[HSE06] α-Cu2V2O7(010) slab, t_film = 5.1 Å (remark: not the ground state): surface energy per unit area = 0.4 J m⁻²
[GGA-PBEsol] ScAuAg (space group P4/mmm), (110) surface, 5.0 Å film: surface energy per unit area = 1.2 J m⁻²
[r²SCAN] trigonal RbScGeBr6(11-20) slab (space group P312), t_film = 10.5 Å (remark: doubtful: it includes the strain energy of another functional's geometry): surface energy per unit area = 0.2 J m⁻²
[r²SCAN+rVV10] tetragonal TaRhNiZn(100) slab (space group I-4m2), t_film = 5.8 Å: surface energy per unit area = 2.8 J m⁻²
[HSE06] orthorhombic KInS(001) slab (space group Cmcm), t_film = 12.0 Å (remark: doubtful: it includes the strain energy of another functional's geometry): surface energy per unit area = 0.2 J m⁻²
[PET-MAD-S 1.6 (machine-learned potential)] Cd5ZnSe6 (space group P31m), (10-10) surface, 6.4 Å film: surface energy per unit area = 0.4 J m⁻²
[SG4] orthorhombic Ba6Mg2In(100) slab (space group Fmmm), t_film = 9.1 Å (remark: doubtful: it includes the strain energy of another functional's geometry): surface energy per unit area = 0.4 J m⁻²
[r²SCAN] tetragonal Y3Rh2In(110) slab (space group P4/mmm), t_film = 9.5 Å: surface energy per unit area = 1.1 J m⁻²
[AM05] orthorhombic Ba2AuCu(010) slab (space group Amm2), t_film = 6.8 Å (remark: doubtful: it includes the strain energy of another functional's geometry): surface energy per unit area = 0.8 J m⁻²
[HSEsol] Pd2CuSn4 (space group R-3m), (10-11) surface, 11.0 Å film (remark: doubtful: it includes the strain energy of another functional's geometry): surface energy per unit area = 0.8 J m⁻²
[r²SCAN+SOC] rhombohedral ordered Ta0.5Nb0.5C(11-20) slab (space group R3m), t_film = 9.3 Å (remark: doubtful: it includes the strain energy of another functional's geometry): surface energy per unit area = 3.5 J m⁻²
[LDA] trigonal Al4PAsSb2(11-20) slab (space group P3m1), t_film = 10.3 Å (remark: doubtful: it includes the strain energy of another functional's geometry): surface energy per unit area = 0.6 J m⁻²
[SevenNet-0 (machine-learned potential)] monoclinic NbO2(001) slab (space group P2_1/c), t_film = 7.6 Å: surface energy per unit area = 1.0 J m⁻²
[vdW-DF-cx] orthorhombic InCu3O2(110) slab (space group Cmce), t_film = 6.9 Å (remark: doubtful: it includes the strain energy of another functional's geometry): surface energy per unit area = 0.7 J m⁻²
[HSE06] α-TeO2 (space group P41212), (101) surface, 12.2 Å film (remark: doubtful: it includes the strain energy of another functional's geometry): surface energy per unit area = 0.3 J m⁻²
[HSE06] tetragonal SrAu2Al2(100) slab (space group I4/mmm), t_film = 6.5 Å (remark: doubtful: it includes the strain energy of another functional's geometry): surface energy per unit area = 1.0 J m⁻²
[r²SCAN] Ba2IrO4 (space group I4/mmm), (001) surface, 19.8 Å film: surface energy per unit area = 0.5 J m⁻²
[r²SCAN] KNaGe2As2 (space group P3m1), (11-20) surface, 5.7 Å film: surface energy per unit area = 0.4 J m⁻²
[r²SCAN] tetragonal Y5RhPd4(110) slab (space group P4/mmm), t_film = 9.8 Å: surface energy per unit area = 1.1 J m⁻²
[HISS] monoclinic KTaO3(110) slab (space group C2/c), t_film = 7.8 Å (remark: doubtful: it includes the strain energy of another functional's geometry): surface energy per unit area = 0.5 J m⁻²
[GGA-PBEsol] Co4PdNi (space group P3m1), (11-20) surface, 7.6 Å film: surface energy per unit area = 2.5 J m⁻²
[GGA-PBEsol] tetragonal Zr2Ge(101) slab (space group I4/mcm), t_film = 4.2 Å: surface energy per unit area = 2.0 J m⁻²
[HISS] tetragonal Rh4InSn6(100) slab (space group I-42m), t_film = 10.3 Å (remark: doubtful: it includes the strain energy of another functional's geometry): surface energy per unit area = 1.4 J m⁻²
[r²SCAN] AgCu (space group R-3m), (11-20) surface, 6.9 Å film: surface energy per unit area = 1.2 J m⁻²